Relaxed structures from a DFT study of Sb on As's site at the Ga core of the 90° Shockley partial in GaAs (F-43m)

They can include metastable forms and reference structures, such as a clean host or a free molecule. Learned potentials proposed many of the starting structures, and made any amorphous part.

The defect in the dipole's cell (As287Ga288Sb), relaxed in r2SCAN:
576
Lattice="19.6274 -19.6999 0.0151 21.968 19.6999 -0.0305 0 0 16.0337" pbc="T T T"
As 20.426 -16.823 0.011
Ga 22.717 -15.99 0.013
As 15.679 -13.53 0.011
As 22.621 -13.535 0.008
Ga 18.001 -12.707 0.012
As 10.988 -10.263 0.031
As 17.97 -10.248 0.008
Ga 20.29 -9.432 0.006
As 20.327 -6.974 0.006
As 27.201 -6.992 -0.001
Ga 22.644 -6.152 0.002
Ga 29.504 -6.204 0.018
Ga 8.593 -6.117 0.021
Ga 15.71 -6.139 0.002
As 8.497 -3.658 0.048
As 15.853 -3.684 0.005
As 22.769 -3.691 0.001
As 29.561 -3.746 0.012
Ga 3.78 -2.865 0.026
Ga 18.206 -2.866 0.005
Ga 25.087 -2.863 -0.007
As 18.544 -0.422 0.002
Ga 1.093 0.418 0.025
As 35.443 2.826 0.004
As 21.146 2.872 -0.004
Ga 16.642 3.749 -0.002
Ga 23.474 3.709 -0.006
Ga 37.755 3.713 -0.011
As 30.603 6.105 0.032
As 16.711 6.184 0.005
As 23.583 6.164 -0.002
Ga 19.003 6.99 -0.002
Ga 25.912 6.978 0.002
Ga 32.942 6.952 0.004
As 12.133 9.408 -0.014
As 19.021 9.436 0.003
As 25.946 9.438 -0.001
Ga 14.428 10.202 0.025
Ga 21.317 10.264 -0.006
Ga 28.273 10.261 0.011
As 21.276 12.718 -0.009
As 28.244 12.725 -0.003
Ga 16.684 13.462 -0.009
Ga 23.578 13.543 -0.011
As 23.45 15.997 -0.015
Ga 18.842 16.798 -0.02
As 3.431 -0.412 0.082
Ga 7.905 0.415 0.068
Ga 30.586 3.62 0.086
As 14.401 12.641 0.068
Ga 31.869 -3.018 0.215
Ga 13.893 0.616 0.265
As 32.426 -0.628 0.724
Ga 11.646 0.606 1.297
As 34.719 -0.618 1.742
Ga 12.181 -6.047 1.944
As 12.244 -3.566 1.851
As 28.792 -0.475 1.949
Ga 24.332 0.428 1.932
As 10.971 2.928 1.892
Ga 8.703 7.009 1.944
As 16.978 -16.815 2.012
Ga 19.284 -15.983 2.016
As 19.169 -13.531 2.012
As 26.044 -13.503 1.988
Ga 14.473 -12.742 2.017
Ga 21.475 -12.712 2.01
As 14.469 -10.26 2.011
As 21.44 -10.258 2.007
As 28.305 -10.26 1.988
Ga 30.614 -9.512 2
Ga 9.819 -9.388 2.032
Ga 16.804 -9.431 2.016
Ga 23.742 -9.433 2.005
As 30.604 -7.084 2.007
As 16.845 -6.964 2.021
As 23.771 -6.981 2.004
As 9.831 -6.896 2.018
Ga 19.182 -6.151 2.013
Ga 26.075 -6.175 2
As 5.017 -3.665 2.028
As 19.317 -3.691 2.02
As 26.169 -3.718 1.997
Ga 35.1 -3.037 2.007
Ga 21.652 -2.857 2.003
Ga 28.471 -2.933 2.012
Ga 14.69 -2.808 1.979
As 21.979 -0.408 1.985
Ga 17.505 0.411 2.031
Ga 39.263 0.432 1.973
As 4.235 2.875 1.999
As 17.719 2.869 2.003
As 24.64 2.875 1.987
Ga 34.155 3.572 2.01
Ga 20.021 3.699 2.003
Ga 27.011 3.673 1.998
Ga 6.489 3.758 1.962
Ga 13.213 3.817 1.967
As 27.089 6.142 2.001
As 34.103 6.071 1.998
As 13.27 6.236 2
As 20.128 6.154 2.003
Ga 29.437 6.947 2.042
Ga 15.574 6.981 2.009
Ga 22.435 6.988 2.002
As 15.579 9.417 2.025
As 22.471 9.446 2.001
As 29.464 9.434 2.015
Ga 17.868 10.238 2.008
Ga 24.785 10.274 2.002
As 17.827 12.685 2.007
As 24.757 12.734 1.997
Ga 20.111 13.522 1.997
Ga 27.075 13.574 2.003
As 19.991 15.975 1.986
Ga 22.268 16.817 1.986
As 21.946 19.274 1.988
Ga 32.888 -6.306 2.115
Ga 7.344 -2.791 2.081
As 15.214 -0.398 2.059
Ga 4.64 0.425 2.066
As 31.708 2.772 2.139
As 32.85 -3.875 2.239
As 7.025 -0.336 2.205
Ga 31.034 0.397 2.455
As 11.756 -0.359 3.631
Ga 11.197 -2.748 3.913
As 38.066 -0.43 3.914
Ga 27.648 0.407 3.903
Ga 35.686 0.413 3.88
Ga 9.859 3.799 3.921
As 9.846 6.231 3.94
As 20.436 -16.822 4.018
Ga 22.729 -15.993 4.021
As 15.677 -13.542 4.015
As 22.617 -13.542 4.014
Ga 18 -12.717 4.015
Ga 24.908 -12.719 4.006
As 10.984 -10.261 4.027
As 17.974 -10.259 4.013
As 24.864 -10.274 4.007
Ga 27.16 -9.48 3.997
Ga 13.307 -9.384 4.006
Ga 20.293 -9.439 4.011
As 20.332 -6.983 4.01
As 27.158 -7.046 4.005
As 13.326 -6.895 3.984
Ga 29.467 -6.336 4.011
Ga 22.644 -6.154 4.007
Ga 15.684 -6.107 4.021
Ga 8.675 -5.998 4.028
As 29.46 -3.921 4.001
As 36.227 -3.771 4.032
As 22.769 -3.698 4.002
As 15.784 -3.641 4.029
As 8.702 -3.491 4.032
Ga 3.775 -2.877 4.019
Ga 25.08 -2.875 3.998
Ga 18.168 -2.847 4.017
As 3.435 -0.421 4.018
As 25.351 -0.421 3.973
Ga 1.119 0.423 3.995
Ga 14.056 0.395 4.045
Ga 20.878 0.422 4.022
As 28.15 2.83 4.025
As 14.287 2.868 3.955
As 21.158 2.873 4.002
As 35.415 2.855 3.996
As 7.573 3 3.988
Ga 16.582 3.682 4.001
Ga 23.488 3.705 3.995
Ga 37.752 3.701 3.978
As 16.682 6.137 4.011
As 23.597 6.166 4
Ga 32.942 6.945 4.009
Ga 12.136 7.014 4.002
Ga 18.98 6.96 4.006
Ga 25.927 6.991 4.002
As 12.127 9.441 4.009
As 19.01 9.412 4.007
As 25.97 9.461 4.001
Ga 14.436 10.191 4.037
Ga 21.306 10.25 4.005
Ga 28.301 10.305 4.011
As 21.267 12.706 4
As 28.306 12.79 4
Ga 16.683 13.479 4.019
Ga 23.567 13.534 3.997
As 23.445 15.988 3.987
Ga 18.838 16.817 3.981
As 18.53 -0.405 4.074
Ga 30.57 3.613 4.133
As 30.597 6.099 4.074
As 14.419 12.62 4.079
Ga 31.668 -3.045 4.243
Ga 8.065 0.61 4.288
As 31.154 -0.641 4.771
Ga 10.306 0.598 5.326
As 28.852 -0.623 5.762
As 34.773 -0.482 5.928
Ga 39.242 0.421 5.927
As 10.941 2.922 5.903
As 16.956 -16.823 6.016
Ga 19.269 -15.994 6.02
As 19.16 -13.539 6.022
As 26.042 -13.5 6.023
Ga 14.51 -12.7 6.019
Ga 21.468 -12.721 6.019
As 21.432 -10.266 6.018
As 28.308 -10.261 6.001
As 14.488 -10.233 6.005
Ga 30.609 -9.487 6.029
Ga 9.82 -9.392 6.03
Ga 16.819 -9.422 6.014
Ga 23.733 -9.444 6.01
As 30.602 -7.056 6.038
As 16.859 -6.963 6.009
As 23.757 -6.994 6.013
As 9.83 -6.901 6.029
Ga 19.193 -6.151 6.012
Ga 26.061 -6.205 6.011
Ga 12.177 -6.049 6.009
As 26.13 -3.758 6.011
As 4.992 -3.695 6.014
As 19.328 -3.696 6.005
As 12.232 -3.561 6.007
Ga 28.427 -3.028 5.986
Ga 21.661 -2.863 6.007
Ga 35.073 -2.946 6.019
Ga 7.303 -2.81 5.997
As 21.994 -0.416 6.016
Ga 24.31 0.44 5.997
As 4.231 2.88 6.013
As 17.699 2.865 6.01
As 24.623 2.885 6.008
Ga 13.233 3.711 5.968
Ga 20.015 3.688 6.003
Ga 26.978 3.701 6.002
Ga 34.235 3.688 6.037
Ga 6.496 3.761 6.015
As 20.124 6.147 6.009
As 34.157 6.149 6.009
As 13.257 6.16 5.989
As 27.078 6.162 6.014
Ga 8.709 7 5.961
Ga 15.554 6.956 6.016
Ga 22.434 6.977 6.004
Ga 29.422 6.975 6.049
As 15.573 9.398 6.038
As 22.468 9.435 6.007
As 29.458 9.452 6.023
Ga 17.866 10.218 6.011
Ga 24.783 10.259 6.005
As 17.835 12.664 6.01
As 24.748 12.718 5.999
Ga 20.111 13.528 6.002
Ga 27.063 13.551 5.996
As 19.993 15.986 5.988
Ga 22.272 16.827 5.986
As 21.964 19.287 5.963
Ga 32.896 -6.294 6.093
Ga 14.647 -2.78 6.056
As 6.744 -0.399 6.092
Ga 4.463 0.416 6.054
Ga 17.331 0.42 6.07
As 32.863 -3.86 6.174
As 14.938 -0.33 6.194
As 31.908 2.824 6.152
Ga 32.548 0.442 6.461
As 10.194 -0.381 7.642
Ga 10.814 -2.767 7.913
As 25.51 -0.421 7.938
Ga 27.901 0.418 7.897
Ga 35.926 0.391 7.883
Ga 9.876 3.774 7.922
As 20.426 -16.823 8.026
Ga 22.717 -15.99 8.023
As 15.679 -13.53 8.027
As 22.621 -13.535 8.023
Ga 18.001 -12.707 8.028
Ga 24.905 -12.68 8.017
As 10.987 -10.263 8.031
As 17.97 -10.248 8.025
As 24.878 -10.236 8.017
Ga 13.318 -9.414 8.014
Ga 20.29 -9.432 8.022
Ga 27.182 -9.44 8.005
As 20.327 -6.974 8.022
As 27.201 -6.992 8.016
As 13.359 -6.941 7.99
Ga 22.644 -6.152 8.019
Ga 29.504 -6.204 8.036
Ga 8.593 -6.116 8.033
Ga 15.71 -6.138 8.015
As 36.222 -3.796 8.005
As 8.497 -3.657 8.003
As 15.853 -3.683 8.002
As 22.769 -3.691 8.017
As 29.561 -3.746 8.03
Ga 3.782 -2.865 8.021
Ga 18.207 -2.866 8.012
Ga 25.087 -2.863 8.01
As 18.544 -0.422 8.014
As 38.221 -0.437 7.966
Ga 1.094 0.418 8.035
Ga 20.862 0.424 7.999
As 35.444 2.826 8.021
As 7.629 2.891 7.994
As 21.146 2.872 8.012
As 28.186 2.857 7.983
As 14.364 3.002 8.005
Ga 23.475 3.709 8.01
Ga 37.755 3.713 8.005
Ga 16.645 3.751 8.015
As 30.603 6.105 8.047
As 9.841 6.206 7.96
As 16.712 6.186 8.021
As 23.583 6.164 8.014
Ga 12.139 6.978 7.991
Ga 19.004 6.991 8.014
Ga 25.912 6.978 8.019
Ga 32.942 6.953 8.013
As 12.133 9.409 8.003
As 19.022 9.437 8.019
As 25.947 9.438 8.016
Ga 14.428 10.202 8.042
Ga 21.318 10.264 8.011
Ga 28.273 10.261 8.028
As 21.276 12.719 8.007
As 28.244 12.725 8.009
Ga 16.684 13.462 8.008
Ga 23.578 13.543 8.004
As 23.451 15.998 7.989
Ga 18.842 16.799 7.997
As 3.432 -0.412 8.089
Ga 7.902 0.415 8.065
Ga 30.586 3.62 8.102
As 14.401 12.641 8.085
Ga 31.869 -3.018 8.233
Ga 13.9 0.618 8.281
As 32.426 -0.628 8.741
Ga 11.655 0.615 9.311
As 12.281 -3.564 9.85
As 34.719 -0.617 9.759
Ga 24.331 0.427 9.948
As 10.973 2.933 9.908
As 16.979 -16.815 10.028
Ga 19.283 -15.982 10.032
As 19.169 -13.53 10.029
As 26.045 -13.508 10.005
Ga 14.472 -12.742 10.033
Ga 21.475 -12.711 10.025
As 14.468 -10.26 10.026
As 21.439 -10.257 10.023
As 28.305 -10.261 10.005
Ga 30.614 -9.513 10.017
Ga 9.825 -9.406 10.035
Ga 16.803 -9.43 10.031
Ga 23.742 -9.433 10.023
As 30.604 -7.084 10.024
As 16.845 -6.962 10.035
As 23.77 -6.981 10.022
As 9.84 -6.924 10.018
Ga 26.075 -6.175 10.017
Ga 19.182 -6.15 10.028
Ga 12.187 -6.048 9.963
As 4.987 -3.67 10.028
As 19.314 -3.69 10.032
As 26.168 -3.718 10.015
Ga 35.101 -3.037 10.025
Ga 21.649 -2.856 10.018
Ga 28.47 -2.933 10.03
Ga 7.275 -2.753 9.982
Ga 14.714 -2.807 9.982
As 28.791 -0.475 9.965
As 21.978 -0.408 10
Ga 17.512 0.414 10.045
Ga 39.266 0.432 9.989
As 4.228 2.885 10.014
As 17.722 2.871 10.02
As 24.639 2.874 10.003
Ga 34.155 3.574 10.026
Ga 20.024 3.7 10.019
Ga 27.01 3.67 10.014
Ga 6.49 3.751 9.977
Ga 13.216 3.821 9.983
As 27.088 6.139 10.017
As 34.102 6.073 10.012
As 13.272 6.239 10.017
As 20.129 6.155 10.019
Ga 8.703 7.007 9.961
Ga 15.576 6.984 10.026
Ga 22.436 6.988 10.019
As 15.581 9.419 10.042
As 22.47 9.445 10.018
As 29.464 9.429 10.031
Ga 17.869 10.24 10.024
Ga 24.784 10.271 10.018
As 17.829 12.687 10.024
As 24.758 12.733 10.013
Ga 20.113 13.524 10.013
Ga 27.078 13.568 10.016
As 19.997 15.977 10.001
Ga 22.275 16.818 9.998
As 21.951 19.275 10.002
Ga 32.888 -6.306 10.132
As 15.225 -0.394 10.073
Ga 4.624 0.441 10.073
Ga 29.436 6.943 10.057
As 6.997 -0.312 10.197
As 31.708 2.772 10.155
As 32.851 -3.875 10.257
Ga 31.034 0.398 10.471
As 11.796 -0.322 11.651
Ga 11.333 -2.706 11.929
As 38.07 -0.429 11.931
Ga 27.647 0.406 11.92
Ga 35.688 0.415 11.897
Ga 9.856 3.795 11.938
As 20.434 -16.821 12.035
Ga 22.723 -15.987 12.037
As 15.676 -13.541 12.032
As 22.615 -13.538 12.031
Ga 17.999 -12.716 12.031
Ga 24.909 -12.723 12.024
As 10.983 -10.265 12.044
As 17.972 -10.257 12.03
As 24.865 -10.276 12.024
Ga 27.16 -9.481 12.014
Ga 13.306 -9.388 12.022
Ga 20.291 -9.439 12.028
As 20.33 -6.982 12.027
As 27.158 -7.047 12.022
As 13.331 -6.898 12
Ga 29.466 -6.337 12.028
Ga 22.643 -6.153 12.024
Ga 8.68 -6.11 12.047
Ga 15.688 -6.105 12.037
As 29.459 -3.921 12.018
As 36.231 -3.77 12.049
As 22.764 -3.698 12.019
As 15.789 -3.639 12.046
Ga 3.775 -2.866 12.037
Ga 25.077 -2.875 12.015
Ga 18.17 -2.847 12.034
As 3.438 -0.411 12.036
As 25.349 -0.422 11.99
Ga 1.119 0.423 12.013
Ga 20.878 0.421 12.039
As 28.149 2.829 12.042
As 14.298 2.883 11.972
As 21.157 2.872 12.02
As 35.414 2.857 12.013
As 7.572 2.986 12.004
Ga 16.591 3.691 12.018
Ga 23.487 3.702 12.012
Ga 37.752 3.701 11.995
As 16.685 6.143 12.028
As 9.845 6.227 11.957
As 23.594 6.162 12.017
Ga 32.942 6.943 12.026
Ga 12.135 7.012 12.019
Ga 18.984 6.964 12.022
Ga 25.922 6.982 12.019
As 12.127 9.44 12.026
As 19.011 9.415 12.024
As 25.961 9.449 12.018
Ga 21.308 10.252 12.022
Ga 28.29 10.285 12.028
As 21.269 12.708 12.017
As 28.293 12.762 12.017
Ga 16.685 13.479 12.036
Ga 23.57 13.535 12.014
As 23.448 15.99 12.004
Ga 18.844 16.818 11.997
Sb 8.728 -3.46 12.055
As 18.532 -0.404 12.091
Ga 14.085 0.418 12.063
Ga 30.57 3.612 12.15
As 30.597 6.098 12.09
Ga 14.436 10.19 12.054
As 14.42 12.62 12.095
Ga 31.667 -3.045 12.26
Ga 8.059 0.588 12.3
As 31.154 -0.64 12.788
Ga 10.306 0.588 13.338
As 28.851 -0.623 13.779
As 34.773 -0.481 13.944
Ga 39.244 0.421 13.946
As 10.937 2.916 13.919
As 16.956 -16.823 14.034
Ga 19.268 -15.994 14.038
As 19.159 -13.539 14.039
As 26.043 -13.506 14.04
Ga 14.509 -12.7 14.037
Ga 21.467 -12.72 14.037
As 21.431 -10.265 14.035
As 28.308 -10.263 14.017
As 14.486 -10.233 14.024
Ga 30.609 -9.487 14.046
Ga 16.818 -9.421 14.032
Ga 23.733 -9.444 14.026
As 16.859 -6.962 14.027
As 23.756 -6.994 14.029
Ga 26.06 -6.205 14.027
Ga 12.184 -6.052 14.024
Ga 19.192 -6.15 14.03
As 26.128 -3.758 14.027
As 4.961 -3.7 14.049
As 19.324 -3.695 14.026
As 12.271 -3.561 14.04
Ga 28.426 -3.028 14.002
Ga 21.658 -2.863 14.026
Ga 35.074 -2.945 14.035
As 21.993 -0.416 14.035
Ga 24.309 0.439 14.015
As 4.225 2.89 14.031
As 17.701 2.867 14.028
As 24.622 2.883 14.025
Ga 13.229 3.709 13.985
Ga 20.017 3.688 14.021
Ga 26.977 3.699 14.019
Ga 6.497 3.752 14.033
As 20.124 6.147 14.026
As 13.256 6.159 14.007
As 27.077 6.159 14.031
As 34.155 6.152 14.029
Ga 8.708 6.998 13.978
Ga 15.553 6.956 14.034
Ga 22.434 6.976 14.021
As 22.467 9.434 14.024
As 29.458 9.446 14.041
Ga 17.866 10.219 14.028
Ga 24.781 10.257 14.022
As 17.836 12.665 14.027
As 24.748 12.717 14.017
Ga 20.112 13.528 14.019
Ga 27.066 13.545 14.018
As 19.997 15.987 14.006
Ga 22.278 16.828 14.007
As 21.967 19.287 13.983
Ga 9.827 -9.411 14.06
As 30.602 -7.057 14.055
As 9.841 -6.93 14.064
Ga 32.896 -6.294 14.109
Ga 7.233 -2.771 14.132
Ga 14.671 -2.78 14.087
As 6.726 -0.366 14.133
Ga 4.448 0.433 14.081
Ga 17.337 0.421 14.089
Ga 34.234 3.69 14.055
Ga 29.421 6.971 14.067
As 15.573 9.398 14.055
As 32.864 -3.86 14.19
As 14.947 -0.328 14.214
As 31.907 2.824 14.169
Ga 32.548 0.442 14.477
As 10.192 -0.386 15.651
Ga 10.814 -2.771 15.928
Ga 27.901 0.418 15.914
Ga 35.926 0.39 15.9
Ga 9.876 3.772 15.94
Ga 24.905 -12.68 16.032
As 24.878 -10.237 16.032
Ga 13.318 -9.415 16.034
Ga 27.182 -9.44 16.021
As 13.36 -6.942 16.01
As 36.222 -3.797 16.022
As 25.51 -0.421 15.955
As 38.22 -0.437 15.983
Ga 20.861 0.423 16.019
As 7.63 2.891 16.019
As 28.186 2.857 16
As 14.36 2.999 16.022
As 9.842 6.205 15.977
Ga 12.139 6.977 16.008
